linear response in PBEsol predicts that ThPd2B2C [I4/mmm, tetragonal] has an electron-phonon mass enhancement parameter λ of 0.88.

DD-r²SCANH predicts that Li2TiS3 [Fddd] has a calculated E_gap of 1.61 eV.

a calculation of effective masses (r²SCAN on HSE06's structure, without spin-orbit coupling) predicts that MgCdSn2O6 [R3, rhombohedral] has an average hole effective mass of 3.83 m_0, an electron effective mass for density of states calculations of 0.26 m_0, an electron effective mass in the lightest direction of 0.26 m_0, an effective electron mass mn* in the direction of largest mass of 0.26 m_0, an energy separation to the next conduction band at the CBM of 3.97 eV and a hole density-of-states effective mass of 6.33 m_0.

DFT (LDA) gives Na3NiGe3 [Cmcm, orthorhombic] a ρ_calc of 3.90 g/cc and a density of states at the Fermi level of 0.25 per eV per atom.

DFT-r2SCAN predicts that Ba(N3)Cl [P2_1/m, monoclinic] has a formation energy per atom of -1.08 eV/atom.

isotropic Eliashberg theory in PBEsol gives LiAl3 [P6_3/mmc, hexagonal] an isotropic Migdal–Eliashberg critical temperature of 1.3 K.

DFT-r2SCAN predicts that Sr8H8I5Br3 [Pm] has a calculated E_gap of 3.94 eV.

r²SCAN+rVV10 gives Sc2Zn5 [P4/mbm, tetragonal] a total magnetic moment per atom of 0.00 μB/atom.

a calculation of effective masses (r²SCAN on HSE06's structure, without spin-orbit coupling) predicts that hexagonal Mg3BN3 has an average hole effective mass of 3.25 m_0, an electron effective mass for density of states calculations of 0.36 m_0, an electron effective mass in the lightest direction of 0.31 m_0, an effective electron mass mn* in the direction of largest mass of 0.50 m_0, an energy separation to the next conduction band at the CBM of 0.55 eV and a hole density-of-states effective mass of 6.71 m_0.

r²SCAN+rVV10 predicts that Ba5Ta4S15 [C2/m] has a total magnetic moment per atom of 0.00 μB/atom.

at 0 K, r²SCAN gives Zn4TiSnO8 [Pmc21] a largest linear electro-optic coefficient at constant strain of 20.51 pm/V, a constant-strain EO figure of merit n³r in the most favorable direction of 201.5 pm/V and a maximum clamped n³r/ε (ε along the applied field) of 7.04 pm/V.

r²SCAN+rVV10 predicts that orthorhombic SiP2 [Pnma, orthorhombic] has a formation energy per atom of -0.15 eV/atom.